Simulation summary

formula	symmetry	method	remark	result
monoclinic ZrGe2F8	C2/m	r2SCAN+rVV10	has imaginary modes	largest imaginary phonon frequency -68 cm⁻¹; upper limit of the phonon spectrum 631 cm⁻¹; maximum ωLO(Γ) 631 cm⁻¹
CaCoF4	I41/a	r2SCAN+U	has imaginary modes	largest imaginary phonon frequency -42 cm⁻¹; upper limit of the phonon spectrum 515 cm⁻¹; maximum ωLO(Γ) 515 cm⁻¹
bismuth-II	-	r2SCAN+rVV10	has imaginary modes	largest imaginary phonon frequency -37 cm⁻¹; upper limit of the phonon spectrum 103 cm⁻¹
orthorhombic TaSc3O7	C222_1	DFT (r2SCAN)	has imaginary modes	largest imaginary phonon frequency -77 cm⁻¹; upper limit of the phonon spectrum 950 cm⁻¹; maximum ωLO(Γ) 950 cm⁻¹
rhombohedral Fe3Sb4O6F6	R3m	r2SCAN+U	has imaginary modes	largest imaginary phonon frequency -448 cm⁻¹; upper limit of the phonon spectrum 773 cm⁻¹; maximum ωLO(Γ) 773 cm⁻¹
trigonal SnGa2Ba3O8	P-3m1	DFT (r2SCAN)	has imaginary modes	largest imaginary phonon frequency -95 cm⁻¹; upper limit of the phonon spectrum 821 cm⁻¹; maximum ωLO(Γ) 821 cm⁻¹
orthorhombic SnAgAsS4	Imma	DFT (r2SCAN)	has imaginary modes	largest imaginary phonon frequency -108 cm⁻¹; upper limit of the phonon spectrum 340 cm⁻¹
PdSn4S3	Pm	r2SCAN+rVV10	has imaginary modes	largest imaginary phonon frequency -43 cm⁻¹; upper limit of the phonon spectrum 276 cm⁻¹
orthorhombic ZnCa3O4	Cmmm	DFT (r2SCAN)	has imaginary modes	largest imaginary phonon frequency -41 cm⁻¹; upper limit of the phonon spectrum 577 cm⁻¹; maximum ωLO(Γ) 577 cm⁻¹
La3IrO7	Cmcm	DFT (r2SCAN)	has imaginary modes	largest imaginary phonon frequency -333 cm⁻¹
monoclinic C10H8AgN3O2	P2/c	r2SCAN+rVV10	has imaginary modes	largest imaginary phonon frequency -46 cm⁻¹; upper limit of the phonon spectrum 3184 cm⁻¹
weberite-type GaMgNa2F7	-	DFT (r2SCAN)	has imaginary modes	largest imaginary phonon frequency -38 cm⁻¹; upper limit of the phonon spectrum 632 cm⁻¹; maximum ωLO(Γ) 631 cm⁻¹
monoclinic Ag6TeS2	C2/m	r2SCAN+rVV10	has imaginary modes	largest imaginary phonon frequency -37 cm⁻¹
orthorhombic NaCa4B3O9	Ama2	DFT (r2SCAN)	has imaginary modes	largest imaginary phonon frequency -42 cm⁻¹; upper limit of the phonon spectrum 1378 cm⁻¹; maximum ωLO(Γ) 1378 cm⁻¹
monoclinic BaCo2(PO4)2·H2O	C2	r2SCAN+U	has imaginary modes	largest imaginary phonon frequency -187 cm⁻¹; upper limit of the phonon spectrum 3683 cm⁻¹; maximum ωLO(Γ) 3683 cm⁻¹
monoclinic Sn2SrF6	C2/c	DFT (r2SCAN)	has imaginary modes	largest imaginary phonon frequency -52 cm⁻¹; upper limit of the phonon spectrum 501 cm⁻¹; maximum ωLO(Γ) 499 cm⁻¹
rhombohedral Mg2Bi3Sb3O14	R-3m	DFT (r2SCAN)	has imaginary modes	largest imaginary phonon frequency -136 cm⁻¹; upper limit of the phonon spectrum 804 cm⁻¹
tetragonal CuSrTeF	P4/nmm	DFT (r2SCAN)	has imaginary modes	largest imaginary phonon frequency -30 cm⁻¹; upper limit of the phonon spectrum 353 cm⁻¹; maximum ωLO(Γ) 353 cm⁻¹
tetragonal Cu2Ba2TeSeF2	P4mm	DFT (r2SCAN)	has imaginary modes	largest imaginary phonon frequency -32 cm⁻¹; upper limit of the phonon spectrum 341 cm⁻¹; maximum ωLO(Γ) 341 cm⁻¹
K2NiF4-type CoSr2O4	-	r2SCAN+U	has imaginary modes	largest imaginary phonon frequency -266 cm⁻¹
monoclinic WErO4Cl	C2/m	DFT (r2SCAN)	has imaginary modes	largest imaginary phonon frequency -11 cm⁻¹; upper limit of the phonon spectrum 1015 cm⁻¹; maximum ωLO(Γ) 1010 cm⁻¹
monoclinic WGaBaO5	C2/c	r2SCAN+U	has imaginary modes	largest imaginary phonon frequency -290 cm⁻¹; upper limit of the phonon spectrum 834 cm⁻¹
tetragonal Ti2Ca3O7	I4/mmm	DFT (r2SCAN)	has imaginary modes	largest imaginary phonon frequency -169 cm⁻¹; upper limit of the phonon spectrum 887 cm⁻¹; maximum ωLO(Γ) 826 cm⁻¹
Ba4MnTaO8	Cmmm	r2SCAN+U	has imaginary modes	largest imaginary phonon frequency -73 cm⁻¹; upper limit of the phonon spectrum 765 cm⁻¹
tetragonal Ca2GeSiN4	I-4	DFT (r2SCAN)	has imaginary modes	largest imaginary phonon frequency -41 cm⁻¹; upper limit of the phonon spectrum 936 cm⁻¹; maximum ωLO(Γ) 936 cm⁻¹
rhombohedral Cd4NaP3	R-3m	DFT (r2SCAN)	has imaginary modes	largest imaginary phonon frequency -24 cm⁻¹; upper limit of the phonon spectrum 312 cm⁻¹; maximum ωLO(Γ) 303 cm⁻¹
orthorhombic HfMgSe3	Cmc2_1	r2SCAN+rVV10	has imaginary modes	largest imaginary phonon frequency -10 cm⁻¹; upper limit of the phonon spectrum 297 cm⁻¹; maximum ωLO(Γ) 297 cm⁻¹
beta-tungsten trioxide	Pbcn	DFT (r2SCAN)	has imaginary modes	largest imaginary phonon frequency -24 cm⁻¹; upper limit of the phonon spectrum 1077 cm⁻¹
BaCrF6	C2/m	r2SCAN+U	has imaginary modes	largest imaginary phonon frequency -33 cm⁻¹; upper limit of the phonon spectrum 703 cm⁻¹; maximum ωLO(Γ) 694 cm⁻¹
AgGaMo2O8	P-3m1	DFT (r2SCAN)	has imaginary modes	largest imaginary phonon frequency -64 cm⁻¹; upper limit of the phonon spectrum 999 cm⁻¹
tetragonal PtCs3H5	P4/mbm	DFT (r2SCAN)	has imaginary modes	largest imaginary phonon frequency -11 cm⁻¹; upper limit of the phonon spectrum 2079 cm⁻¹
tetragonal neptunium tetrachloride	I4_1/amd	r2SCAN+rVV10	has imaginary modes	largest imaginary phonon frequency -199 cm⁻¹; upper limit of the phonon spectrum 319 cm⁻¹